Simulation summary

## Co$_{2}$Ni$_{2}$Si$_{3}$Ge (space group P1, #1), (2,2) superlattice
DFT-PBEsol results
density of states N(E) averaged over approximately E$_{F}$ ± 0.4 eV: 0.339 states/eV per atom

## cubic AlN (space group F$\bar{4}$3m, #216)
HSE06@PBE results
theoretical band gap: 4.6 eV
experiment: band gap = 5.34 eV (zincblende)

## CsRbCu$_{2}$S$_{4}$ (space group Amm2, #38), (1,1) superlattice
r2SCAN+D3(BJ) results
electron effective mass: 0.85 m_0

## InGaSe$_{2}$ (space group Pmn2$_{1}$, #31)
DFT-PBEsol results
directional harmonic mean hole mass ⟨1/m$_{h}$*⟩⁻¹: 0.447 m_0

## ZnHfO$_{3}$ (space group R$\bar{3}$c, #167)
DFT-PBEsol results
formation enthalpy: -2.7 eV/atom

## CdAg (space group P$\bar{3}$m1, #164), (2,2) superlattice
DFT-PBE results
directionally averaged bare plasma frequency: 7.773 eV
Drude ħω_p (ab-plane component): 7.744 eV
ħω_p,c: 7.829 eV
⟨ρλ⟩ (orientational average): 10.41 10⁻¹⁶ Ω m²
in-plane ρλ product: 10.15 10⁻¹⁶ Ω m²
ρ$_{0λ}$ along c: 10.98 10⁻¹⁶ Ω m²

## WS$_{2}$, 2D sheet, 2L, parallel, top-layer S over bottom-layer W
PBE+D3(BJ) results
remark: doubtful
EA: 3.9 eV

## HgZnS$_{2}$ (space group P6$_{3}$mc, #186)
DFT-PBEsol results
theoretical band gap: 0.4 eV

## Y$_{2}$Ir$_{2}$MgAl (space group Pmma, #51), (2,2) superlattice
DFT-PBEsol results
formation enthalpy: -0.6 eV/atom

## NaBiTeSe (space group P3m1), 1 + 1 superlattice
DFT-r2SCAN results
electron effective mass: 0.51 m_0

## Co$_{2}$GeSi (space group P2$_{1}$/m, #11)
DFT-PBE results
formation enthalpy: -0.4 eV/atom

## MoTe$_{2}$, 2D sheet
HSE06@PBE results
ionization energy: 4.9 eV

## Ga2AlInN2As2 (space group P3m1), 1 + 1 superlattice
DFT-r2SCAN results
density of states N(E) averaged over approximately E$_{F}$ ± 0.4 eV: 0.173 states/eV per atom

## PtNiGe2 (space group Pmn21)
DFT (LDA) results
theoretical band gap: 0.0 eV

## VTeSe, 2D sheet, 2L, parallel, top-layer Se over bottom-layer Te
DFT-PBE results
theoretical band gap: 0.0 eV

## ZnCdHg$_{2}$S$_{4}$ (space group P3m1, #156), (1,1) superlattice
Stillinger-Weber (force field) results
elastic stiffness c44: 26.74 GPa